Computed values

Calculations on AgPt(SO4)2 (C2/m, no. 12) with r2SCAN yield an energy separation to the next valence band of the same spin of 0.03 eV.
Calculations on PdZrTe3 (P21/m, no. 11) with r²SCAN+rVV10 yield a bulk resistivity times mean free path along the axis where the product is largest of 60.4 ×10⁻¹⁶ Ω m².
With r²SCAN+U, we obtain for Rb3Y3NpO8 (R-3m, no. 166) a mean Rb Bader volume of 24.9 Å^3, a mean Y Bader volume of 13.1 Å^3, a mean Np Bader volume of 16.6 Å^3 and a mean O Bader volume of 17.3 Å^3.
Calculations on Co2NiGa4 (I4/mmm) with r2SCAN yield a minimum Co–Ga interatomic distance of 2.46 Å and a minimum Ni–Ga interatomic distance of 2.46 Å.
With r²SCAN+U, we obtain for Sr2NiMoO6 (Fm-3m) a highest ν_NQR(O) of 0.489 MHz.
Calculations on LaIrGaN (P4/nmm) with r2SCAN yield a minimum Ga–N interatomic distance of 1.93 Å, a minimum La–N interatomic distance of 2.34 Å and a minimum Ir–Ga interatomic distance of 2.45 Å.
Calculations on BaMn(SO4)2 (R-3, no. 148) with r²SCAN+U yield a conduction-band density-of-states effective mass of 0.38 mₑ, a NC (300 K) of 5.8e+18 cm^-3, a separation between the lowest conduction band and the next one of the same spin of 1.61 eV, an energy separation to the opposite-spin conduction band minimum of 0.18 eV, a mh* of 4.6 mₑ and a density-of-states mass md* for holes of 6.1 mₑ.
Calculations on Ca4Ga3Ge (Pmm2, no. 25) with r2SCAN yield a mean Ca Bader volume of 16.0 Å^3, a mean Ga Bader volume of 35.3 Å^3 and a mean Ge Bader volume of 37.4 Å^3.
With r2SCAN, we obtain for rhombohedral Th2Fe7 a fractional change in magnetic moment per fractional change in volume of 0.81 and a hydrostatic bulk modulus of 115 GPa.
With r2SCAN, we obtain for In3SnO6 (R-3, no. 148) a N(EF) of 0.087 per eV per atom.
With r²SCAN+U shifted to the HSE06 gap, we obtain for Ni5O8 (C2/m, no. 12) a refractive index n at 21° from [100] (λ = 589 nm) of 3.39, a nb(589 nm) of 3.55 and a refractive index (589 nm, 28° from c) of 3.78.
With r²SCAN+U, we obtain for CrNbMoO6 (C2/c, no. 15) an average Bader charge of Cr of 1.87 e, an average Bader charge of Nb of 2.85 e, an average Bader charge of Mo of 2.45 e and an average Bader charge of O of -1.19 e.
With r²SCAN+rVV10, we obtain for Pt2IrTe6 (P-31m) an average Bader charge of Pt of -0.46 e, an average Bader charge of Ir of -0.39 e and an average Bader charge of Te of 0.22 e.
Calculations on CsNiIrBr6 (P312, no. 149) with r²SCAN+U+rVV10 yield a Vzz at the Cs nucleus of -8.54 ×10²¹ V/m², an asymmetry parameter η of the Cs EFG tensor of 0.00, a Cs quadrupolar coupling constant CQ (absolute value) of 0.708 MHz, a highest ν_NQR(Cs) of 0.152 MHz, a Vzz at the Ni nucleus of 0.61 ×10²¹ V/m² and an asymmetry parameter η of the Ni EFG tensor of 0.00.
With r2SCAN, we obtain for Nb3WMo4 (P4/mmm, no. 123) a heat of formation of -0.11 eV/atom.
Calculations on CuNbF6 (Fm-3m, no. 225) with r²SCAN shifted to the HSE06 gap yield an absorption coefficient at 589 nm from direct transitions of 0.59 per μm.